Computed values

baddeleyite-type titanium(IV) oxide, under uniaxial strain of +1% in the [010] direction by PET-OMat-S (machine-learned potential) => elastic strain energy 0.746 meV/atom, uniaxial stress (tension positive) 2.444 GPa
In3Ga3PSb5 (space group Pm), +2.4% uniaxial strain along [001], other dimensions held by DFT (PBEsol) => elastic strain energy 4.953 meV/atom, uniaxial stress (tension positive) 2.238 GPa
Ni5CuGa4 (space group P4/mmm, #123), -2.4% biaxial strain parallel to (001), zero out-of-plane strain by PET-OMAD-S (machine-learned potential) => elastic strain energy 14.45 meV/atom, avg. in-plane stress (+ = tension) -8.766 GPa
ordered InCuHfSe2.5S0.5 (space group Pm, #6), under uniaxial strain of +3% in the [100] direction by r2SCAN meta-GGA => elastic strain energy 1.723 meV/atom, uniaxial stress (tension positive) 0.824 GPa
GeSi8C (space group R3m, #160), under uniaxial strain of -3% in the [11-20] direction by SevenNet-l3i5 (machine-learned potential) => elastic strain energy 5.097 meV/atom, uniaxial stress (tension positive) -2.821 GPa
Na3AuTe2 (space group I4_132, #214), under uniaxial strain of +1.2% in the [111] direction by DFT (PBEsol) => elastic strain energy 0.214 meV/atom, uniaxial stress (tension positive) 0.264 GPa
α-PbO2-type germanium(IV) oxide, under biaxial strain of -2% in the (010) plane by DFT-LDA => elastic strain energy 10.51 meV/atom, avg. in-plane stress (+ = tension) -9.256 GPa
Pt4Cu3 (space group R3, #146), under uniaxial strain of -0.5% in the [1-100] direction by PET-MAD-S 1.6 (machine-learned potential) => elastic strain energy 0.172 meV/atom, uniaxial stress (tension positive) -0.795 GPa
RhGa (space group P2_13, #198), under biaxial strain of +1% in the (001) plane by PET-MAD-S 1.6 (machine-learned potential) => elastic strain energy 1.918 meV/atom, avg. in-plane stress (+ = tension) 2.148 GPa
cubic triiron tetraoxide, under uniaxial strain of -1% in the [110] direction by MACE-MPA-0 (machine-learned potential) => elastic strain energy -5.431 meV/atom, uniaxial stress (tension positive) -0.242 GPa
YWAs3 (space group P21/m), -1.5% biaxial strain in the (001) plane by r2SCAN meta-GGA => elastic strain energy 3.056 meV/atom, avg. in-plane stress (+ = tension) -1.032 GPa
AgCuHgGeTe4 (space group I-4, #82), under uniaxial strain of +1.6% in the [110] direction by PET-OMAD-S (machine-learned potential) => elastic strain energy 0.968 meV/atom, uniaxial stress (tension positive) 0.686 GPa
AuRhSe2 (space group P6_3/mmc, #194), +6.75% shear deformation between [0001] and [11-20] by r2SCAN meta-GGA => elastic strain energy 3.941 meV/atom, shear stress component 0.864 GPa
CuAgBiF8 (space group Cm, #8), -2.25% axial strain along [100] at fixed cross-section by SevenNet-l3i5 (machine-learned potential) => elastic strain energy 1.672 meV/atom, uniaxial stress (tension positive) -1.516 GPa
Hg2MgSTe2 (space group I-4m2, #119), under biaxial strain of -0.5% in the (110) plane by GAM => elastic strain energy 0.243 meV/atom, avg. in-plane stress (+ = tension) -0.183 GPa
Ba2Pd6GaAs (space group R-3m, #166), -1.5% axial strain along [0001] at fixed cross-section by HSE06 hybrid DFT => elastic strain energy 1.657 meV/atom, uniaxial stress (tension positive) -1.595 GPa
RbSc5Te4Se4 (space group Cm), +3.6% biaxial strain in the (001) plane, other dimensions held by r2SCAN meta-GGA => elastic strain energy 19.64 meV/atom, avg. in-plane stress (+ = tension) 2.872 GPa
stannite Cu2ZnGeS4 (space group I-42m), +3% uniaxial strain along [001], other dimensions held by DFT (PBEsol) => elastic strain energy 5.415 meV/atom, uniaxial stress (tension positive) 3.284 GPa
CuAu-ordered GaP0.5As0.5, under biaxial strain of +2% in the (001) plane by DFT (PBEsol) => elastic strain energy 6.224 meV/atom, avg. in-plane stress (+ = tension) 2.377 GPa
Zr4Ir2Co (space group R-3m, #166), under biaxial strain of +2% in the (0001) plane by PET-OMat-S (machine-learned potential) => elastic strain energy 7.424 meV/atom, avg. in-plane stress (+ = tension) 3.213 GPa
Zr5Cu3 (space group P4/mmm, #123), +1.5% biaxial strain parallel to (001), zero out-of-plane strain by EAM (force field) => elastic strain energy 5.726 meV/atom, avg. in-plane stress (+ = tension) 3.168 GPa
CsCuAs (space group C2/m, #12), -1.5% biaxial strain parallel to (100), zero out-of-plane strain by HSE06 hybrid DFT (remark: doubtful: the k-mesh, or the interpolation on it, may be too coarse) => elastic strain energy 3.395 meV/atom, avg. in-plane stress (+ = tension) -1.131 GPa
Nb7Mo (space group P4/mmm, #123), +1.5% biaxial strain parallel to (110), zero out-of-plane strain by GFN1-xTB (tight binding) => elastic strain energy 6.560 meV/atom, avg. in-plane stress (+ = tension) 3.282 GPa
Ag3HfF7 (space group Cm, #8), under uniaxial strain of -1.2% in the [100] direction by DFT (PBEsol) => elastic strain energy 0.248 meV/atom, uniaxial stress (tension positive) -0.507 GPa
PuAl3 (space group R-3m), +3.6% uniaxial strain along [11-20] by MACE-MPA-0 (machine-learned potential) (remark: not the ground state) => elastic strain energy 7.120 meV/atom, uniaxial stress (tension positive) 3.104 GPa
ordered Sn0.5Ge0.5 (space group Amm2, #38), under uniaxial strain of -1% in the [100] direction by GFN1-xTB (tight binding) => elastic strain energy 0.746 meV/atom, uniaxial stress (tension positive) -1.183 GPa
Au8In2Bi (space group P-1), -0.8% biaxial strain in the (100) plane by MACE-MPA-0 (machine-learned potential) (remark: doubtful) => elastic strain energy 0.325 meV/atom, avg. in-plane stress (+ = tension) -0.304 GPa
Y6As5S (space group C2/m, #12), under biaxial strain of +2% in the (001) plane by SevenNet-0 (machine-learned potential) => elastic strain energy 6.681 meV/atom, avg. in-plane stress (+ = tension) 2.150 GPa
InGa3Al3As7 (space group R3m, #160), under biaxial strain of -2.25% in the (0001) plane by PET-OMat-S+D3(BJ) (machine-learned potential) => elastic strain energy 11.38 meV/atom, avg. in-plane stress (+ = tension) -3.515 GPa
ordered Cd0.5Hg0.5S0.75Se0.25 (space group Pm, #6), under biaxial strain of -1.5% in the (010) plane by PET-MAD-S 1.6 (machine-learned potential) => elastic strain energy 2.723 meV/atom, avg. in-plane stress (+ = tension) -1.100 GPa
Ni3AuSn2 (space group P6_3/mmc, #194), +1.5% biaxial strain parallel to (0001), zero out-of-plane strain by MACE-MPA-0 (machine-learned potential) => elastic strain energy 6.241 meV/atom, avg. in-plane stress (+ = tension) 3.763 GPa
In3Al3P5Sb (space group P3m1, #156), under biaxial strain of -3% in the (10-10) plane by MACE-MPA-0 (machine-learned potential) => elastic strain energy 17.54 meV/atom, avg. in-plane stress (+ = tension) -3.836 GPa